{"formula": "LaHg3", "sg": "P63/mmc", "xc": "r2SCAN", "plasma frequency [eV]": 4.10, "root-mean-square Fermi velocity [×10⁵ m/s]": 5.05, "resistivity–mean free path product (ρλ) [×10⁻¹⁶ Ω m²]": 15.6, "lowest plasma frequency ωp [eV]": 4.09, "largest intraband plasma frequency [eV]": 4.10, "resistivity–mean free path product along the best axis [×10⁻¹⁶ Ω m²]": 15.4}
{"formula": "TlMgPuBr6", "sg": "P-31c", "xc": "r2SCAN+rVV10 shifted to the HSE06 gap", "direct absorption onset at α = 1 μm⁻¹ [eV]": 3.69, "calculated energy difference ΔE (absorption onset minus band gap) [eV]": 0.41, "direct absorption onset at α = 10 μm⁻¹ [eV]": 5.67, "absorption coefficient at 589 nm from direct transitions [per μm]": 0.00, "ideal solar cell efficiency for a 0.5 μm thick absorber with direct absorption only [%]": 0.5}
{"formula": "Fe3CrV2(PO4)6", "sg": "P1", "xc": "r2SCAN+U", "hole mass along an axis tilted 18° from [10−1] [mₑ]": 11, "hole mass along an axis tilted 13° from [01−1] [mₑ]": 24, "hole mass along an axis tilted 8° from [111] [mₑ]": 38}
{"formula": "MgGeIrO6", "sg": "P-31c", "case": "193Ir Mössbauer parameters", "xc": "r2SCAN", "Ir isomer shift relative to Ir metal [mm/s]": 0.79}
{"formula": "C14H15BrO", "sg": "P2_1", "xc": "r2SCAN+rVV10", "n(C 2p) per atom summed over filled states": 2.9, "band center ε_2p − E_VBM of occupied C states [eV]": -4.46, "n(H 1s) per atom summed over filled states": 0.7, "band center ε_1s − E_VBM of occupied H states [eV]": -5.00, "n(O 2p) per atom summed over filled states": 4.6, "band center ε_2p − E_VBM of occupied O states [eV]": -3.07}
{"formula": "Sc4SiAsTe2", "sg": "P2/m", "xc": "r2SCAN", "ε1 at 633 nm": 5.8, "dielectric loss factor ε″ at 633 nm wavelength": 13}
{"formula": "NbSeI3", "sg": "C2/c", "xc": "r2SCAN with spin–orbit coupling", "VB spin splitting [meV]": 0.00, "linear spin-splitting coefficient for holes [eV Å]": 0.00, "conduction-band spin splitting [meV]": 0.00, "conduction-band spin-splitting constant α [eV Å]": 0.00}
{"formula": "ScSrAs", "sg": "P4/nmm", "xc": "r2SCAN+rVV10", "bare intraband plasma frequency ħω_p [eV]": 2.29, "lowest of the three principal unscreened plasma energies [eV]": 2.06, "lowest bulk plasmon energy [eV]": 13.09, "solar absorptance of an opaque sample [%]": 67, "luminous transmittance T_lum for a 10 nm thin film [%]": 60, "hyperbolic bandwidth [eV]": 0.00}
{"formula": "Ni12Ca2As7", "sg": "P-6", "xc": "r2SCAN", "remark": "metallic, and in good metals electrons carry most of the heat", "PBEsol Wiedemann-Franz electronic thermal conductivity κel at room temperature [W/m·K]": 8.4, "bulk modulus divided by modulus of rigidity": 3.19, "longitudinal speed of sound [km/s]": 5.17, "S-wave velocity VS [km/s]": 2.43, "Debye velocity [km/s]": 2.74, "Debye temperature [K]": 341, "glass limit of κ_lat [W/m·K]": 0.98}
{"formula": "RhCoS4", "sg": "P2_1/c", "xc": "HSE06", "calculated band gap in one spin channel [eV]": 1.50}
{"formula": "Au5Pd6Cr", "sg": "P2/m", "xc": "r2SCAN", "⟨V_Bader⟩(Cr) [Å3]": 11.0, "⟨V_Bader⟩(Pd) [Å3]": 15.5, "⟨V_Bader⟩(Au) [Å3]": 17.5}
{"formula": "Rh2S3 (dirhodium trisulfide)", "sg": "R-3", "xc": "r2SCAN with spin–orbit coupling", "VB spin splitting [meV]": 0.00, "linear spin-splitting coefficient for holes [eV Å]": 0.00, "conduction-band spin splitting [meV]": 0.00, "conduction-band spin-splitting constant α [eV Å]": 0.00}
{"formula": "PbAl3B4O12", "sg": "R32", "xc": "r2SCAN", "Pb 6s PDOS at EF (states/eV/Pb atom)": 0.70, "Pb 6p PDOS at EF (states/eV/Pb atom)": 0.007, "Al 3p PDOS at EF (states/eV/Al atom)": 0.007, "B 2p PDOS at EF (states/eV/B atom)": 0.007, "O 2p PDOS at EF (states/eV/O atom)": 0.11}
{"formula": "Ba4KSb3O", "sg": "I4/mcm", "xc": "HSE06", "calculated bandgap [eV]": 1.6}
{"formula": "RhFe6V", "sg": "P4/mmm", "xc": "r2SCAN", "volume per atom [Å3/atom]": 12}
{"formula": "AgFe2Zr6", "sg": "Immm", "xc": "r2SCAN", "shortest Fe–Fe bond length [angstrom]": 2.43, "nearest-neighbour Zr–Fe distance [angstrom]": 2.55, "nearest-neighbour Zr–Ag distance [angstrom]": 2.89}